Computed values

* rutile tin dioxide, gallium-for-tin substitution, charge +1, spin 1, about C2v symmetry, nucleus: Sn with 6 O at 2.02 to 2.19 Å, 2.19 Å from the atom with the most spin, mean of 2 alike: DD-PBE0 on HSE06 geometries (remark: the isotropic part lacks core polarization) isotropic ¹¹⁹Sn hyperfine coupling constant A_iso 55.9 MHz, axial component b of the tin-119 hyperfine tensor (A∥ = A_iso + 2b) 3.00 MHz